| crystal | symmetry | system | functional | remark | result | measured |
|---|---|---|---|---|---|---|
| monoclinic Ag4SnSiS2Te4 | #8 | [010] axis strained uniaxially by +2.4% | HSE | - | distance from silicon to the furthest atom in its first coordination sphere 2.486 Å; mean strain normal to the load axis -0.846 % | - |
| HgZnS2 | P63mc | - | LDA | - | Debye temperature derived from elastic moduli 232.2 K | - |
| rhombohedral In2Ga5Sb7 | #160 | - | r²SCAN | - | E_f -0.21 eV per atom | - |
| monoclinic In5AlP4Sb2 | #6 | - | BEEF-vdW | - | calculated band-gap energy 0.00 eV | - |
| zeta′-Au5Sn | - | (0001) biaxial strain, ε = +3% | HSE | - | calculated band-gap energy 0.00 eV | unstrained Au5Sn (R32): band gap = 0 eV (a metal, no gap) |
| orthorhombic Pt3Cu3Ga2 | #47 | - | HSE | without LO-TO splitting | highest phonon wavenumber at q = 0 (without LO–TO splitting) 211 cm^-1 | - |
| cubic Fe3Ga | #223 | - | v2-sregTM | - | calculated band-gap energy 0.00 eV | - |
| monoclinic Ag2ZnSiO4 | #7 | +1.5% biaxial strain parallel to (010), zero out-of-plane strain | HSE | - | calculated band-gap energy 2.23 eV | - |
| monoclinic Ca2AgBiS4 | #10 | - | PET-MAD-S 1.6 (machine-learned potential) | - | E_f -1.36 eV per atom | - |
| monoclinic Au4Ag2Cd3 | #12 | - | HLE17 | - | average DOS within approximately ±0.2 eV of the Fermi level 0.286 states/eV per atom | - |
| tetragonal YbBi2O4I | #123 | - | HSE | 4f levels left out | calculated band-gap energy 0.00 eV | - |
| C10H8Cl2CuI2N2 | P-1 | +1.5% uniaxial strain along [100], other dimensions held | r2SCAN+D3(BJ) | - | net magnetization 0.04 Bohr magnetons per atom | - |
| CoPtAgAl3 | I4/mmm | - | PET-OMat-S (machine-learned potential) | - | K0 125 GPa | - |
| FeSnAl | I4mm | on the lattice of FeGaAl | GGA-PBEsol | - | average DOS within approximately ±0.2 eV of the Fermi level 0.476 states/eV per atom; Fermi velocity averaged over the Fermi surface 2.902 10⁵ m/s; DOS spin polarization near EF -22.24 %; highest spin moment of any atom 0.822 Bohr magnetons | - |
| monoclinic Ru4PtNi | #6 | - | MACE-MPA-0 (machine-learned potential) | - | volume per atom 13.7 Å³/atom | - |
| rhombohedral Mg2CdZn4O7 | #160 | - | MACE-MPA-0 (machine-learned potential) | - | elastic tensor component C44 31.74 GPa; Poisson's ratio (Hill) 0.349; polycrystalline longitudinal elastic wave velocity vl 5.821 km/s; polycrystalline transverse sound velocity 2.804 km/s; Debye temperature derived from elastic moduli 399.6 K | - |